6-atom zinc cluster supported on monolayer SnS2 in the 1T phase, most stable isomer not lying flat on the surface / r²SCAN+rVV10 / shortest Zn-Zn distance within the cluster: 2.36 Å / shortest distance to a surface S atom: 2.36 Å / net Bader charge on the cluster: 2.18 e / net Hirshfeld spin moment on the cluster: 0.0 μB / adhesion energy against the free cluster frozen in this shape (positive if bound): 4.50 eV